Simulation summary

B3LYP-D4/C-PCM run on first transition state in the aqueous cleavage of the Si-C bond of Si(OH)3-CH2SiH3 (a cluster model of SiC or SiCO) by F⁻, 4 further explicit waters, etchant at 1 mol/L, associative path; at this point: Si-F forms finished: r(Si–C_leaving) = 1.862 Å, magnitude of the imaginary frequency ν‡ = 159 cm⁻¹, r(Si–F, forming) = 2.175 Å, entering group–reaction centre–leaving group angle = 85 deg
ωB97X-D3(BJ) run on gaseous Si(nBu)F2, name: butyldifluorosilicon finished: central atom–ligand distance d(Si–C) = 1.873 Å, central atom–ligand distance d(Si–F) = 1.607 Å, C–Si–F angle = 108 deg, F–Si–F angle = 106 deg
B3LYP-D4/C-PCM run on second transition state in the aqueous cleavage of the Si-C bond of Si(OH)3-CH2SiH3 (a cluster model of SiC or SiCO) by HF, 3 further explicit waters, etchant at 1 mol/L, dissociative path; at this point: Si-C breaks and H transfer finished: r(Si–C_leaving) = 2.883 Å, magnitude of the imaginary frequency ν‡ = 329 cm⁻¹
ωB97X-D3(BJ) run on gas-phase conversion of SiH(CH3)3 to CH3SiH(CH3)SiH3 via silylation by SiH4 with release of CH4 finished: bond length r(Si–C) (reactant 1, reacting bond) = 1.87 Å, Mayer bond order of the first reactant's reacting silicon–carbon bond = 1.11, atomic charge of Si in the first reactant from Hirshfeld population analysis = 0.36 e, second reactant's reacting H–Si bond length = 1.48 Å, MBO(H–Si) for the reacting bond in the second reactant = 0.96
B3LYP-D4/C-PCM run on second transition state in the aqueous cleavage of the Si-C bond of Si(OH)3-C(SiH3)3 (a cluster model of SiC or SiCO) by F⁻, 3 further explicit waters, etchant at 1 mol/L, associative path; at this point: Si-C breaks and H transfer finished: r(Si–C_leaving) = 2.883 Å, magnitude of the imaginary frequency ν‡ = 119 cm⁻¹
ωB97X-D3(BJ) run on the gas-phase ligand exchange SiBr4 + Zn(C2H5)2 → SiBr3CH2CH3 + Zn(C2H5)Br finished: r_Si–C (new bond in product 1) = 1.85 Å, MBO of the newly formed Si–C bond in product 1 = 1.14, q_Hirshfeld(Si) in product 1 = 0.30 e, Zn–Br internuclear separation for the new bond in the second-listed product = 2.24 Å, Mayer's bond order for the new zinc-bromine bond in the second-listed product = 1.04, Hirshfeld charge of the zinc atom in the second product = 0.48 e
ωB97X-D3(BJ) run on gaseous SiMe⁻, triplet, anion of: methylsilicon finished: R_Si–C = 1.974 Å
B3LYP-D4/C-PCM run on first transition state in the aqueous cleavage of the Si-C bond of SiF3-CH3 (a cluster model of a low-k organosilicate) by OH⁻, no further explicit waters, etchant at 1 mol/L, associative path; at this point: Si-O forms finished: r(Si–C_leaving) = 1.820 Å, magnitude of the imaginary frequency ν‡ = 116 cm⁻¹, r(Si–O, forming) = 3.093 Å, entering group–reaction centre–leaving group angle = 81 deg
ωB97X-D3(BJ) run on transition state of the gas-phase ligand exchange Ni(CH2CHCH2)Cp + SiH3N(CH3)2 → Ni(N(CH3)2)Cp + SiH3CH2CHCH2, along the triplet reaction coordinate finished: length of the developing silicon–carbon bond = 2.06 Å, MBO(Si···C) for the bond being formed = 0.77
B3LYP-D4/C-PCM run on first transition state in the aqueous cleavage of the Si-C bond of Si(OH)3-CH2SiH3 (a cluster model of SiC or SiCO) by acid hydrolysis with H3O⁺, no further explicit waters, etchant at 1 mol/L, direct path with no adduct; at this point: H transfer finished: r(Si–C_leaving) = 1.902 Å, magnitude of the imaginary frequency ν‡ = 1255 cm⁻¹
ωB97X-D3(BJ) run on gaseous SiPhCl2, name: dichloro(phenyl)silicon finished: central atom–ligand distance d(Si–C) = 1.856 Å, central atom–ligand distance d(Si–Cl) = 2.054 Å, C–Si–Cl angle = 110 deg, Cl–Si–Cl angle = 109 deg
B3LYP-D4/C-PCM run on intermediate in the aqueous cleavage of the Si-C bond of Si(OH)3-CH=CH2 (a cluster model of a low-k film, as made or after a plasma) by OH⁻, 3 further explicit waters, etchant at 1 mol/L, associative path; at this point: adduct finished: r(Si–C_leaving) = 1.889 Å
ωB97X-D3(BJ) run on saddle point for the gas-phase Si(CH3)4 + SiH2Cl2 → SiCl(CH3)3 + SiH2ClCH3 ligand-exchange reaction, on the S = 0 spin surface finished: length of the breaking Si–C bond = 2.24 Å, Si-C Mayer bond order (breaking bond) = 0.45, length of the breaking Si–Cl bond = 2.41 Å, Si-Cl Mayer bond order (breaking bond) = 0.58, length of the developing silicon–chlorine bond = 2.70 Å, MBO(Si···Cl) for the bond being formed = 0.36
ωB97X-D3(BJ) run on saddle point for the gas-phase Al(C2H5)3 + Si2H6 → AlH(C2H5)2 + CH3CH2SiH2SiH3 ligand-exchange reaction, on the S = 0 spin surface finished: length of the developing silicon–carbon bond = 2.26 Å, MBO(Si···C) for the bond being formed = 0.53
ωB97X-D3(BJ) run on gaseous Si(CH2SiMe3)(OMe)3, name: trimethoxy(trimethylsilylmethyl)silane finished: central atom–ligand distance d(Si–C) = 1.841 Å, smallest silicon–oxygen internuclear separation (central atom to ligand) = 1.636 Å, longest Si(center)–O(ligand) distance = 1.648 Å, smallest C-Si-O angle (at the central atom) = 107 degrees, largest C-Si-O angle (at the central atom) = 114 degrees, smallest O-Si-O angle (at the central atom) = 105 degrees
ωB97X-D3(BJ) run on gaseous SiMeF2, name: difluoro(methyl)silicon finished: R_Si–C = 1.864 Å, central atom–ligand distance d(Si–F) = 1.604 Å, C–Si–F angle = 109 deg, F–Si–F angle = 106 deg
ωB97X-D3(BJ) run on gaseous SiMe2Et⁻, singlet, anion of: ethyldimethylsilicon finished: central atom–ligand distance d(Si–C) = 1.951 Å, smallest C–Si–C valence angle = 97 deg, largest C–Si–C bond angle = 98 deg
ωB97X-D3(BJ) run on the transition state of the gas-phase reaction Hf(CH3)2Cp2 + Si(NH2)4 → Hf(CH3)(NH2)Cp2 + Si(CH3)(NH2)3, singlet path; second reactant: a molecular model of an amino group; surface modeled: silicon nitride (remark: another of the model's groups binds in the highest saddle, which may lie too low) finished: length of the developing silicon–carbon bond = 2.47 Å, MBO(Si···C) for the bond being formed = 0.30
ωB97X-D3(BJ) run on gas-phase reaction CoCp(CO) + Si(CH3)(OSiH3)3 → Co(Si(OSiH3)3)(CH3)Cp(CO), second reactant: a molecular model of a methyl; surface modeled: a low-k organosilicate (remark: a species has a lower, rearranged form; a species is a high-lying singlet, not what would really form) finished: interatomic distance of the former Si–C bond in the product = 2.72 Å, Mayer bond order between the formerly bonded Si and C atoms in the product = 0.14, newly formed Co–Si bond distance in the product = 2.18 Å, Mayer bond order of the new Co-Si bond in the product = 0.83, newly formed Co–C bond distance in the product = 1.98 Å, Mayer bond order of the new Co-C bond in the product = 0.93
B3LYP-D4/C-PCM run on the intermediate in the aqueous cleavage of the Si-C bond of Si(OH)3-C2H5 (a cluster model of a low-k film, as made or after a plasma) by F⁻, 3 further explicit waters, etchant at 1 mol/L, associative path; at this point: adduct finished: r(Si–C_leaving) = 1.886 Å, Si–F bond distance (new bond) = 1.802 Å, entering group–reaction centre–leaving group bond angle = 91 deg
ωB97X-D3(BJ) run on the transition state of the gas-phase reaction CoCp(CO)2 + SiCl(OSiH3)3 → CoCl(CO)2 + Si(OSiH3)3(cyclo[CHCHCHCHCH]), triplet path; second reactant: a molecular model of a chloride; surface modeled: silica finished: length of the developing silicon–carbon bond = 2.28 Å, MBO(Si···C) for the bond being formed = 0.42
B3LYP-D4/C-PCM run on second transition state in the aqueous cleavage of the Si-C bond of Si(OH)3-CH=CH2 (a cluster model of a low-k film, as made or after a plasma) by F⁻, 3 further explicit waters, etchant at 1 mol/L, associative path; at this point: Si-C breaks and 2 H transfers finished: r(Si–C_leaving) = 2.645 Å, magnitude of the imaginary frequency ν‡ = 526 cm⁻¹
B3LYP-D4/C-PCM run on the first intermediate in the aqueous cleavage of the Si-C bond of SiF3-CH(SiH3)2 (a cluster model of SiC or SiCO) by OH⁻, 3 further explicit waters, etchant at 1 mol/L, associative path; at this point: adduct finished: r(Si–C_leaving) = 1.876 Å, Si–O bond distance (new bond) = 1.684 Å, entering group–reaction centre–leaving group bond angle = 122 deg
ωB97X-D3(BJ) run on gas-phase silylation Si(CH3)3(N(CH3)2) + SiH4 → CH3N(CH3)Si(CH3)2SiH3 + CH4 finished: bond length r(Si–C) (reactant 1, reacting bond) = 1.87 Å, Mayer bond order of the first reactant's reacting silicon–carbon bond = 1.13, atomic charge of Si in the first reactant from Hirshfeld population analysis = 0.41 e, second reactant's reacting H–Si bond length = 1.48 Å, MBO(H–Si) for the reacting bond in the second reactant = 0.96
ωB97X-D3(BJ) run on the transition state of the gas-phase reaction HfCpCl3 + Si(NH2)4 → Hf(NH2)Cl3 + Si(NH2)3(cyclo[CHCHCHCHCH]), singlet path, step 1 of 2; second reactant: a molecular model of an amino group; surface modeled: silicon nitride (remark: another of the model's groups binds in the highest saddle, which may lie too low) finished: separation of the silicon and carbon atoms between which the reaction forms a bond = 2.38 Å, MBO of the Si–C bond that forms in the reaction = 0.38
B3LYP-D4/C-PCM run on the intermediate in the aqueous cleavage of the Si-C bond of Si(OH)3-CH2SiH3 (a cluster model of SiC or SiCO) by water (helped by NH3), 3 further explicit waters, etchant at 1 mol/L, associative path; at this point: adduct finished: r(Si–C_leaving) = 1.891 Å
ωB97X-D3(BJ) run on transition state of the gas-phase reaction RuCp2 + SiH(NH2)3 → RuHCp + Si(NH2)3(cyclo[CHCHCHCHCH]), singlet path; second reactant: a molecular model of a hydride on nitride; surface modeled: silicon nitride (remark: another of the model's groups binds in the highest saddle, which may lie too low) finished: length of the developing silicon–carbon bond = 2.30 Å, MBO(Si···C) for the bond being formed = 0.48
B3LYP-D4/C-PCM run on first transition state in the aqueous cleavage of the Si-C bond of Si(OH)3-CH2OH (a cluster model of a low-k film, as made or after a plasma) by OH⁻, 3 further explicit waters, etchant at 1 mol/L, associative path; at this point: Si-O forms finished: r(Si–C_leaving) = 1.894 Å, magnitude of the imaginary frequency ν‡ = 194 cm⁻¹, r(Si–O, forming) = 2.328 Å, entering group–reaction centre–leaving group angle = 82 deg
B3LYP-D4/C-PCM run on intermediate in the aqueous cleavage of the Si-C bond of Si(OH)2F-CH2SiH3 (a cluster model of SiC or SiCO) by acid hydrolysis with H3O⁺, 3 further explicit waters, etchant at 1 mol/L, direct path with no adduct; at this point: with the bond whole finished: r(Si–C_leaving) = 1.965 Å
B3LYP-D4/C-PCM run on first transition state in the aqueous cleavage of the Si-C bond of Si(CH2SiH3)2(OH)-CH2SiH3 (a cluster model of SiC or SiCO) by acid hydrolysis with H3O⁺, 3 further explicit waters, etchant at 1 mol/L, dissociative path; at this point: H transfer finished: r(Si–C_leaving) = 1.969 Å, magnitude of the imaginary frequency ν‡ = 1244 cm⁻¹
ωB97X-D3(BJ) run on gaseous SiEt3, name: triethylsilicon finished: central atom–ligand distance d(Si–C) = 1.889 Å, smallest C–Si–C valence angle = 109 deg, largest C–Si–C bond angle = 110 deg
r2SCAN run on Cu (space group Fm-3m), Si_Cu-C_i pair, 108 atoms in the defect-free supercell finished: Si–C separation in the most stable configuration found = 1.84 Å